Within PET-OMAD-S (machine-learned potential), FLi2 [P-3m1, trigonal] (-0.8% uniaxial strain along [11-20]) is found to have a strain energy per atom of 0.188 meV/atom and a σ_uniaxial (tensile > 0) of -0.665 GPa.
CdHgSe2 [P-4m2, tetragonal] (+1% biaxial strain in the (001) plane, other dimensions held) was studied in PET-OMAD-S (machine-learned potential), where its strain energy per atom equals 1.849 meV/atom and its ⟨σ_∥⟩ (tension positive) equals 1.016 GPa.
Within RPBE, AlAs (aluminum arsenide) (+4.5% shear strain between [110] and [001]) is found to have a strain energy per atom of 7.623 meV/atom and a shearing stress of 2.249 GPa.
Rb (rubidium) [Im-3m, cubic] (+2% uniaxial strain along [001]) was studied in PET-OMAD-S (machine-learned potential), where its strain energy per atom equals 0.430 meV/atom and its σ_uniaxial (tensile > 0) equals 0.158 GPa.
Ba4ORbSb3 [I4/mcm, tetragonal] (-1% biaxial strain in the (001) plane) was studied in PBE, where its strain energy per atom equals 1.310 meV/atom and its ⟨σ_∥⟩ (tension positive) equals -0.514 GPa.
Within rev-vdW-DF2, Mo3S4Te4W [P3m1, trigonal] (-2.25% uniaxial strain along [11-20], other dimensions held) is found to have a strain energy per atom of 6.649 meV/atom and a σ_uniaxial (tensile > 0) of -4.304 GPa.
GdPt2AgZn2 [Imm2] (+1.2% biaxial strain in the (001) plane) was studied in PET-OMat-S (machine-learned potential), where its strain energy per atom equals 2.722 meV/atom and its ⟨σ_∥⟩ (tension positive) equals 1.893 GPa.
Within SevenNet-0 (machine-learned potential), LuO6ScY2 [P3m1, trigonal] (+1.5% biaxial strain in the (0001) plane) is found to have a strain energy per atom of 4.781 meV/atom and a ⟨σ_∥⟩ (tension positive) of 3.834 GPa.
WO3 [Pm-3m] (-3% biaxial strain in the (110) plane) was studied in rSCAN, where its strain energy per atom equals 39.89 meV/atom and its ⟨σ_∥⟩ (tension positive) equals -15.88 GPa.
CdTe2Zn [P3m1, trigonal] (+1.6% biaxial strain in the (0001) plane) was studied in bond-order (force field), where its strain energy per atom equals 4.446 meV/atom and its ⟨σ_∥⟩ (tension positive) equals 1.368 GPa.
Within PET-MAD-S 1.6 (machine-learned potential), Al3Ba3Ge2Si [R32, rhombohedral] (+3% biaxial strain in the (0001) plane) is found to have a strain energy per atom of 18.25 meV/atom and a ⟨σ_∥⟩ (tension positive) of 3.136 GPa.
Within PBE, Ge2SSe [Pmn2_1, orthorhombic] (+1.2% shear strain between [100] and [001]) (remark: doubtful: it includes the strain energy of another functional's geometry) is found to have a strain energy per atom of 0.313 meV/atom.